Within RPBE//rev-vdW-DF2, adsorbed SiCl2F on silicon-terminated MoSi2(10-11) (hexagonal polymorph) (remark: the same calculation in rev-vdW-DF2 missed its lab check) is found to have a formation energy w.r.t. HF(g) + SiH4(g) + HCl(g) + H2(g) of -2.42 eV. A Zn interstitial (Zn_i) in β-Si3N4 (charge +2) was studied in hybrid DFT (HSE06), where its Zn–N distance to the 3 nearest N neighbors equals 2.19 Å. The reaction OH* + BuPO3H2 → O2P(OH)Bu* + H2O (BuPO3H2 = butylphosphonic acid) on amorphous Ta2O5 surface with an OH density of 4.7 nm⁻² (1.27 nm² cell, gas at 10 Pa) was studied in transition-state theory on ωB97M-V//r²SCAN+rVV10 (remark: r2SCAN+rVV10 missed its lab check on sticking probabilities; a higher saddle may lie on the way; a lower path may exist; one patch of a glass that a learned potential made; the slab has a lower form; with estimated vibrations), where its Arrhenius activation energy of the reaction from the adsorbed state at 250 °C equals 0.16 eV, its log10 of the rate constant from the adsorbed state in s⁻¹ at 250 °C equals 12.1, its log10(k_rev/s⁻¹) at 250 °C equals 11.9 and its log10 of the reaction probability at 250 °C equals 0.0. Within DFT (PBEsol), off-center substitutional Nb at the Co site in CoSi2 (Fm-3m) (remark: not checked against measurements) is found to have a formation energy relative to the most stable Nb site in the extreme Co-rich limit, where a native defect has zero formation energy of 1.76 eV, a formation energy relative to the most stable Nb site in the extreme Si-rich limit, where a native defect has zero formation energy of 0.91 eV and a ΔEf relative to the most stable Nb site (midpoint chemical potentials) of 1.33 eV. An O atom (bonded to 1 In and 2 Ga; 3.39 Å from the defect) at an O vacancy (charge +2; the missing O was bonded to 1 In and 2 Ga; nearest metals Ga at 2.0 Å, Ga at 2.1 Å, In at 2.2 Å, Ga at 3.2 Å and In at 3.2 Å) in a-In-Ga-O (cation ratio In:Ga = 3:1) was studied in DFT (r2SCAN) (remark: such values missed their lab check; a learned potential made the glass), where its ¹⁷O NMR quadrupolar coupling parameter C_Q equals 5.54 MHz and its quadrupole asymmetry parameter η equals 0.12. The step along [011] on the Al-ended (100) surface of NiAl (Pm-3m) (unreconstructed, one layer high, from the vicinal (2 -1 1) surface with terraces 4.0 Å wide, third lowest-energy edge termination in PBEsol at midway chemical potentials, whose least coordinated atom is Al with 4 neighbours, with 1 more Al atom per period than the crystal and its terraces would have) was studied in RPBE on rescaled PBEsol geometries (remark: such dipoles came out smaller than the few measured ones), where its step dipole per period along the edge (positive values lower the work function) equals -0.252 D. the conversion of adsorbed MoO2(C2H5)Cl and adsorbed hydrogen into adsorbed MoO2Cl and adsorbed C2H6 on Mo(110) was studied in r²SCAN+rVV10//rev-vdW-DF2 (remark: the same calculation in rev-vdW-DF2 missed its lab check; further bonds break past the saddle), where its reaction barrier referenced to the separately adsorbed reactants equals 1.38 eV. Within DFT (r2SCAN), Co impurity at the (11-23) symmetric tilt boundary with [1-100] tilt axis in hexagonal close-packed Ru (substituting for Ru 3.1 Å from the boundary plane, one solute atom per 0.83 nm²) (remark: this method missed its lab check) is found to have an E_seg relative to a substitutional site in bulk Ru (negative if bound) of -0.17 eV. Within LAK on r²SCAN geometries, an In atom (bonded to 5 O; to 6 O without the defect; 2.45 Å from the defect) at an O vacancy (charge +2; the missing O was bonded to 4 In; nearest metals In at 2.1 Å, In at 2.2 Å, In at 2.4 Å, In at 2.8 Å and In at 3.6 Å) in a-In-Zn-O (cation ratio In:Zn = 5:1) (remark: such values missed their lab check, which had only other elements; a learned potential made the glass) is found to have a QCC C_Q for In-115 of -215 MHz. B_Ti defect at a depth of 2.8 Å in Si/Ti-terminated C54-TiSi2(131) (axes a < b < c, B relaxes off the site) was studied in BEEF-vdW on rescaled rev-vdW-DF2 geometries (remark: the same calculation in rev-vdW-DF2 missed its lab check on pure metals; a host atom moved far off its site; metastable, as the impurity lies lower away from the site; reference state: metastable, as the impurity lies lower away from the site), where its E_seg (vs. equivalent site 4.6 Å deep, negative when this site is preferred) equals -0.62 eV. Within ωB97M-V//ωB97X-D3(BJ), gaseous VO (name: vanadium monoxide) is found to have an adiabatic ionisation energy of 7.20 eV. Within HSE06 ΔSCF on r²SCAN+rVV10 geometries, a Zr atom (bonded to 4 Cl, and to 2 O of the surface) of intact adsorbed ZrCl4 on amorphous SiO2 with 4.1 Si-CH3 per nm² (coverage 0.69 per nm²) (remark: not checked against measurements; one small patch, and a learned potential made the glass; at best metastable, as a reacted form is lower; less sure for a transition metal in a compound) is found to have a Zr 3d5/2 CLS relative to Zr coordinated to 4 Cl in an isolated ZrCl4 molecule of -1.94 eV. Within LAK ΔSCF on r²SCAN geometries, an O atom (bonded to 1 W at 1.96 Å and 2 Zr at 2.07 to 2.14 Å; 1.9 Å into the orthorhombic Hf0.5Zr0.5O2 from the electrode's outer plane that the polarization points away from) in a stack of o-phase Hf0.5Zr0.5O2 with W(001) top and bottom electrodes (remark: atoms' shifts narrowly missed their lab check; one small model of the interface; the shift's zero is unsure by a few tenths of an eV) is found to have an O 1s CLS (ref. mean BE in o-Hf0.5Zr0.5O2, 3–5.5 Å away from the metal) of -0.45 eV. The complex formed by B replacing Si and an O interstitial (B_Si–O_i) in 4H-SiC (4H polytype, charge 0, spin 1/2, on the hexagonal site of Si, about C1 symmetry, nucleus: Si with 4 C at 1.82 to 1.89 Å, 1.82 Å from the atom with the most spin, mean of 2 alike) was studied in PBEsol on HSE06 geometries (remark: the isotropic part lacks core polarization), where its isotropic HFCC of ²⁹Si equals 23.7 MHz and its axial component b of the ²⁹Si hyperfine tensor (A∥ = a + 2b) equals 0.52 MHz. An In atom (neighbours O at 2.05, 2.10, 2.16 and 2.27 Å; nearest metal In at 3.13 Å; 2.23 Å from the defect) with the most spin in its sphere at an O vacancy (charge +1; the missing O was bonded to 4 In; nearest metals In at 1.9 Å, In at 2.2 Å, In at 2.3 Å, In at 2.6 Å and In at 3.6 Å) in a-In2O3 was studied in HSE06 on r²SCAN geometries (remark: not checked against measurements; a learned potential made the glass; it may ionize in a larger cell; this method's Ga and In couplings were 30 to 70% too small in two measured radicals; the isotropic part lacks core polarization; this form is never the stable one in HSE06), where its ¹¹⁵In Fermi contact hyperfine coupling equals 2202 MHz, its smallest-magnitude principal value of the ¹¹⁵In hyperfine tensor equals 2125 MHz, its ¹¹⁵In HFCC (intermediate-magnitude principal component) equals 2126 MHz and its ¹¹⁵In A-tensor principal value (largest by absolute value) equals 2354 MHz. A hydroxyl's O at interstitial H (charge +1) in amorphous In-Ga-Zn oxide (In:Ga:Zn = 1:1:4) was studied in r²SCAN with half a core hole (remark: such values missed their lab check; a learned potential made the glass; some sites include a lasting rearrangement of the glass), where its 1σ dispersion of the change in X-ray absorption centroid position at the oxygen K edge over 15 sites equals 0.25 eV, its change in centroid energy of an atom's O K-edge absorption on introducing the defect, averaged over the 3 sites with a first coordination shell of 1 Ga and 2 Zn equals 1.42 eV, its change in centroid energy of an atom's O K-edge absorption on introducing the defect, averaged over the 4 sites with a first coordination shell of 1 In and 2 Zn equals 1.50 eV and its shift of the centroid of the O K-edge absorption (relative to the same atom without the defect, mean over the 3 sites where it's bonded to 3 Zn) equals 1.25 eV.